Simulation summary

* Ni3Sn4 in C2/m, Ni3Sn4-type structure, axes b < c < a, β = 105°, in tension along [001], other stresses relaxed: r2SCAN meta-GGA separation of the nickel–tin neighbours most extended by the load at 10% applied tensile strain 3.072 Å, separation of the nickel–tin neighbours most extended by the load at 11.2% applied tensile strain 3.156 Å, separation of the nickel–tin neighbours most extended by the load at 12.5% applied tensile strain 3.475 Å